* a-InZnO (In:Zn = 1:3), Zn atom (bonded to 4 O; 2.95 Å from the defect) at an O vacancy holding one H (charge +1; as H on metal; the missing O was bonded to 4 Zn; nearest metals Zn at 1.9 Å, Zn at 2.0 Å, Zn at 2.0 Å, Zn at 3.0 Å and Zn at 3.5 Å): LAK on r²SCAN geometries (remark: such values missed their lab check; a learned potential made the glass) quadrupole coupling C_Q of ⁶⁷Zn 31.5 MHz
* V_O near the orthorhombic HfO2(100)/amorphous SiO2 interface, 3.3 Å deep in the a-SiO2 layer measured from interface 2, bonded to 2 Si: HSE06 (remark: one site in one model; a metastable level; this method missed its lab check) transition level above valence band of orthorhombic HfO2 (+2/+1) 2.22 eV, transition level below conduction band of orthorhombic HfO2 (+2/+1) 3.82 eV, transition level above valence band of amorphous SiO2 (+2/+1) 2.69 eV, transition level below conduction band of amorphous SiO2 (+2/+1) 4.78 eV, transition level above valence band of orthorhombic HfO2 (+1/0) 0.83 eV, transition level below conduction band of orthorhombic HfO2 (+1/0) 5.20 eV
* sinoite (Si2N2O), Cr-for-Si substitution (CrSi), charge -2, spin 2, about C1 symmetry, nucleus: N with 2 Si at 1.65 Å and 1 Cr at 2.02 Å, 2.02 Å from the atom with the most spin: DD-PBE0 on HSE06 geometries isotropic ¹⁴N hyperfine coupling a -2.89 MHz, axial ¹⁴N hyperfine coupling b (A∥ = a + 2b) 0.24 MHz, quadrupole coupling eQVzz/h of ¹⁴N -1.39 MHz, net spin on the atom (in its Voronoi cell) 0.043 electrons
* protonolysis reaction SiH2Cl2(g) + CH3CH2OH(g) → SiH2ClOCH2CH3(g) + HCl(g): r²SCAN-D4//ωB97X-D3(BJ) reaction enthalpy at 298 K -16.1 kJ/mol
* wet-etch step in which aqueous H2O2 breaks the Hf-O bond of the HfO2 cluster model HfF3-OHf(OH)3 while keeping its own O-O bond, pathway with the entering group first bound to the metal, at 1 M etchant with 3 more explicit waters: ωB97M-V/C-PCM//B3LYP-D4 (remark: this method missed its lab check; the change with temperature is unreliable; the metal has fewer neighbors than in many solids, so may react far more easily than its film; the metal may hold too few waters; ωB97M-V's barriers on metals are below measured ones; forms with a further bridge, which can be much lower, were left out) log10 of the Eyring rate per bond in s⁻¹ (80 °C, 1 mol/L of etchant) 2.4
* SiO2(101) (α-cristobalite, 4.9 single silanols/nm²), reaction Ta-O-H* + TiCl4 → Ta-O-TiCl3* + HCl (next cycle's ligand exchange; following O-H* + TaCl5 → O-TaCl4* + HCl and then O-TaCl4* + H2O → O-TaCl3(OH)* + HCl and then O-TaCl3(OH)* + H2O → O-TaCl2(OH)2* + HCl and then O-TaCl2(OH)2* + H2O → O-TaCl(OH)3* + HCl and then O-TaCl(OH)3* + H2O → O-Ta(OH)4* + HCl; the grafted Ta is bonded to one O and one OH of the surface), 1.63 nm² supercell: r²SCAN+rVV10 (remark: not checked against measurements) adsorption energy before reaction (negative if bound) -1.44 eV, reaction energy (from the separated reactants to the separated products) -0.72 eV, reaction energy (from the separated reactants to the adsorbed products, before desorption) -0.77 eV, desorption energy of the gaseous product 0.04 eV
* SnSSe/PtSe2 van der Waals bilayer in AbC AbC stacking, upper SnSSe layer with S facing PtSe2, Se facing vacuum and Sn in between, stacking notation starts at the bottom, capitals mark anions, common in-plane lattice imposed on the layers: r²SCAN+rVV10 (remark: not checked against measurements) valence band maximum relative to the vacuum above (at 0.31 of the way from Γ to K) -5.578 eV, share of the valence band maximum on layer 1 from the bottom 87 %, share of the valence band maximum on layer 2 from the bottom 13 %, conduction band minimum relative to the vacuum above (at M) -5.019 eV, share of the conduction band minimum on layer 1 from the bottom 6 %, share of the conduction band minimum on layer 2 from the bottom 94 %
* rutile SnO2 (P4_2/mnm, tetragonal), Pt-for-Sn substitution (PtSn), charge +1, spin 1/2, about D2h symmetry: r²SCAN on HSE06 geometries net spin on all the O atoms 0.61 electrons, net spin on all the Pt atoms 0.40 electrons, net spin on all the Sn atoms -0.01 electrons
* rock-salt ZnO co-doped with 8.33 at.% Na and 8.33 at.% Ga (cation basis), 0 GPa, Zn40Na4Ga4O48 quasirandom supercell, single configuration: HSE06 on r²SCAN+rVV10 geometries (remark: the same calculation in r2SCAN+rVV10 missed its lab check) energy relative to the wurtzite phase 177.3 meV per formula unit
* subsurface interstitial B under the Si/Ti-terminated TiSi(210) surface, axes b < c < a, 1.0 B atoms/nm², most stable site 2.15 to 4.3 Å deep: rev-vdW-DF2 height of B above the clean surface's top atoms -3.93 Å, distance from B to the nearest Si 1.98 Å, distance from B to the nearest Ti 2.11 Å, Bader charge of B -1.74 e
* adsorbate-free Ni(111), reaction SiH2Cl2 → SiH2Cl* + Cl* (dissociative adsorption), 0.83 nm² surface cell: RPBE//r²SCAN+rVV10 (remark: not checked against measurements) reaction energy (from the separated reactants to the product) -0.73 eV
* aqueous cleavage of the Si-B bond of SiH2(OH)-BH3⁻ (a cluster model of boron-doped silicon) by OH⁻ with N(CH3)4⁺, direct reaction with 1 M pre-associated etchant without forming an adduct, 3 extra explicit solvent waters: ωB97M-V/C-PCM//B3LYP-D4 (remark: this method missed its lab check) Gibbs energy barrier at 25 °C (largest rise from the reactants or any minimum reached first) 147.2 kJ/mol, log10 of the Eyring rate per bond in s⁻¹ (25 °C, 1 mol/L of preassociated etchant) -13.0
* clean (11-20)-oriented InN surface, reaction GaCl3(g) → GaCl2* + Cl* (dissociative adsorption; GaCl2 goes to the In atom and Cl to the N atom) at two bonded surface atoms (bare In and bare N), 1.40 nm² surface cell: RPBE//r²SCAN+rVV10 (remark: not checked against measurements) adsorption energy before reaction (negative if bound) -2.02 eV
* gaseous In2(C4H7O3)2(Me)4 in the saturated vapor over solid In2(C4H7O3)2(Me)4 (C4H7O3 has SMILES COC(=O)C(C)[O-]), molecular crystal, space group P1, 1 formula unit per primitive cell: PBE0-D4//rev-vdW-DF2 (remark: the same calculation in rev-vdW-DF2 missed its lab check on differences between like compounds; melting and decomposition are ignored; this method overstates metal-organics' vapor pressures, on average over tenfold; a very soft mode may overstate the entropy and pressure) mole fraction (at the temperature where the vapor pressure is 1 Torr) 1
* fluorinated monoclinic HfO2(001), with 7.6 bridging F per nm², F atom (bonded to 2 Hf of the surface) of reacted NF3 (split into NO (with O from the slab, with no bond to the surface) and 3 × F (on Hf)), coverage 0.95 per nm²: PBEsol ΔSCF on r²SCAN+rVV10 geometries (remark: not checked against measurements; one of several forms of this termination; the surface is metastable, as it has a lower form; other products may be lower) core-level F 1s binding-energy shift (relative to F bonded to N in gaseous NF3) -2.88 eV
* GaAs, S-for-As substitution (SAs), global-minimum configuration found for each charge state: HSE06 change in formation energy at a hydrostatic volume change of -1.5% (charge +1, Fermi level at the valence band top) -14 meV, change in formation energy at a hydrostatic volume change of +1.5% (charge +1, Fermi level at the valence band top) 13 meV, change in formation energy at -2% biaxial strain in the (001) plane (charge +1, Fermi level at the valence band top) 53 meV, change in formation energy at +2% biaxial strain in the (001) plane (charge +1, Fermi level at the valence band top) 154 meV, change in formation energy at -1% strain under uniaxial stress along [110] (charge +1, Fermi level at the valence band top) 53 meV, change in formation energy at +1% strain under uniaxial stress along [110] (charge +1, Fermi level at the valence band top) 38 meV
* a-GaZnO (Ga:Zn = 1:2), O atom (neighbours Zn at 1.95 Å (which has 4 O), Zn at 1.95 Å (4 O), Zn at 1.99 Å (3 O), Zn at 2.06 Å (4 O); 2.98 Å from the defect) at an O vacancy (charge 0; the missing O was bonded to 1 Ga and 2 Zn; nearest metals Zn at 1.3 Å, Ga at 1.6 Å, Zn at 1.7 Å, Zn at 3.4 Å and Ga at 3.5 Å): LAK ΔSCF on r²SCAN geometries (remark: not checked against measurements; a learned potential made the glass) core-level O 1s binding-energy shift (relative to its element's mean in the defect-free film) -0.90 eV
* Al(N(CH3)2)(hfac) adsorbed on Al/Cu-terminated η2-CuAl(001) (axes b < c < a), hfac: hexafluoroacetylacetonate: rev-vdW-DF2 net Bader charge on the adsorbate -1.51 e, work function change on adsorption (one adsorbate per 1.48 nm²) -0.05 eV, highest harmonic wavenumber of the adsorbate 3105 cm-1
* RuSi (Pm-3m), Rh on Si's site: r²SCAN Bader charge of Rh -0.21 e, magnetic moment of Rh 0 μB, relaxation volume 2.9 Å³, shortest Rh-Ru distance 2.59 Å, shortest Rh-Si distance 2.88 Å
* IrSi (Pnma), Zr migration by the vacancy mechanism, on Ir's site, paired with a vacancy of Ir, axes b < a < c, rich limits set by the pure elements or spontaneous vacancies, ignoring other compounds: PBEsol on r²SCAN geometries (remark: the same calculation in r2SCAN missed its lab check; may not be converged with the cell's size; diffusion in real samples may be far faster) activation energy of diffusion with equilibrium vacancies (Ir-rich) 4.05 eV, activation energy of diffusion with equilibrium vacancies (Si-rich) 2.59 eV
* Co(acac)2 adsorbed on Si-terminated CoSi2(111) precovered with 6.1 Co per nm², 1.49 nm² cell, acac: acetylacetonate: r²SCAN+rVV10//rev-vdW-DF2 (remark: the same calculation in rev-vdW-DF2 missed its lab check on clean surfaces; may include the slab's own magnetism; may be bound too weakly, as this method favours another spin) adsorption energy (negative if bound) -3.38 eV, change in adsorption energy from the clean surface (positive if weaker) -1.21 eV
* amorphous 4:2:3 indium-gallium-zinc oxide, O atom (neighbours In at 2.11 Å (which has 5 O), In at 2.11 Å (5 O), In at 2.12 Å (5 O); 2.59 Å from the defect) at an O vacancy (charge +2; the missing O was bonded to 4 In; nearest metals In at 2.3 Å, In at 2.5 Å, In at 2.6 Å, Zn at 3.2 Å and In at 3.4 Å): LAK on r²SCAN geometries (remark: such values missed their lab check; a learned potential made the glass) quadrupole coupling C_Q of ¹⁷O 5.28 MHz, field-gradient asymmetry η 0.37
* Al(CH3)3* dissociation to Al(CH3)2* + CH3* on NiAl(100)-Al: r²SCAN+rVV10//rev-vdW-DF2 (remark: this method puts whole depositions too far uphill) reaction energy (each species adsorbed separately) -0.69 eV
* one F atom on free-standing graphene with a divacancy whose 4 rim atoms each carry one H: r²SCAN+rVV10 (remark: the highest hop lies on one face, not in the crossing) zero-point correction to the barrier to pass through the sheet from where it lands -0.04 eV
* decomposition of SiH3CH3* to SiH2CH3* + H* over silicon-terminated TaSi2(10-12) with preadsorbed bromine (7.9 atoms/nm²), surface cell area 1.53 nm²: optB88-vdW//rev-vdW-DF2 (remark: the same calculation in rev-vdW-DF2 missed its lab check on clean surfaces' barriers; the surface itself rearranges; an adsorbed state may be short-lived; the layer has a lower arrangement that the search missed; the layer rearranges into a higher form than its reference, and a lower one may exist; may include a further rebuilding of the surface; only an estimate, as no saddle converged) activation barrier from the adsorbed reactant 1.31 eV
* a-InGaO (In:Ga = 1:2), O atom (bonded to 3 Ga; 3.34 Å from the defect) at an O vacancy (charge +2; the missing O was bonded to 3 Ga; nearest metals Ga at 1.9 Å, Ga at 2.2 Å, Ga at 2.6 Å, In at 2.8 Å and Ga at 3.1 Å): HSE06 on r²SCAN geometries (remark: such values missed their lab check; a learned potential made the glass; includes a lasting rearrangement of the glass) quadrupole coupling C_Q of ¹⁷O 5.45 MHz
* the gas-phase protolysis SiCl2F2 + HF → SiClF3 + HCl: ωB97X-D3(BJ) Si-F distance (new bond in the first product) 1.57 Å, Si-F Mayer bond order (new bond in the first product) 1.19, Hirshfeld charge on the Si in the first product 0.59 e, H-Cl distance (new bond in the second product) 1.28 Å, H-Cl Mayer bond order (new bond in the second product) 0.99
* a rearranged form of bare β-Si3N4(0001), after replacing 1.3 N per nm² by 3 Br each, 1.50 nm² cell: r²SCAN+rVV10 (remark: a rebuilt layer, which a real surface needn't reach) number of broken back bonds in the cell 5
* amorphous Ga-Zn oxide (Ga:Zn = 2:1), O atom (bonded to 2 Ga and 1 Zn; 2.72 Å from the defect) at an O vacancy holding one H (charge +1; as H on metal; the missing O was bonded to 2 Ga and 1 Zn; nearest metals Ga at 1.7 Å, Zn at 3.0 Å, Ga at 3.0 Å, Ga at 3.2 Å and Ga at 3.5 Å): r²SCAN (remark: not checked against measurements; a learned potential made the glass; includes a lasting rearrangement of the glass; without the cell's charged background, about 0.2 eV higher per unit of positive charge; with the core hole its sign may differ) initial-state O 1s binding-energy shift (relative to its element's mean in the defect-free film) -0.37 eV, initial-state O 1s binding-energy shift (relative to the same atom without the defect) -0.20 eV
* zinc-blende BN, Au-for-B substitution (AuB): DD-RSH-CAM (remark: a charge may not be stable) highest stable charge 2 e
* GaF3(01-12), fivefold site, ligand transfer F* + SiCl4 → Cl* + SiFCl3, which hands Cl to a top Ga atom (originally bonded to 5 F; already with 2 Cl in place of as many F), 2.01 nm² surface cell: ωB97M-V//r²SCAN+rVV10 (remark: not checked against measurements) adsorption energy before reaction (negative if bound) -0.72 eV
* Janus monolayer of SnS-type PbSnS2 with the SnS half above and the PbS half below, relaxed from a polar initial structure: GGA-PBEsol (remark: not checked against measurements) effective charge of a metal atom over its polar displacement 4.8 e